Q: What does hybrid DFT (HSE06) give for CaCo2SiC (Cmcm)?
A: The calculated Eg is 0.0 eV.

Task: estimate the DFT (r2SCAN) result for Ag2MnSe3 (C2/c, no. 15).
Answer: calculated Eg 0.0 eV

Task: estimate the hybrid DFT (HSE06) result for Cs2KGaP2 (Ibam, no. 72).
Answer: calculated Eg 1.8 eV

Task: estimate the hybrid DFT (HSE06) result for Mg2RhIrO6 (R3, no. 146).
Answer: calculated Eg 0.3 eV

Task: estimate the DFT (r2SCAN) result for VAu (C2/m, no. 12).
Answer: calculated Eg 0.0 eV

Q: What does hybrid DFT (HSE06) give for CH4N5Cl (Cc, no. 9)?
A: The calculated Eg is 5.0 eV.

Task: estimate the r2SCAN+rVV10 result for C16H21NO2 (P21, no. 4).
Answer: calculated Eg 4.6 eV

Q: What does DFT (r2SCAN) give for Co5Ir2 (C2/m, no. 12)?
A: The calculated Eg is 0.0 eV.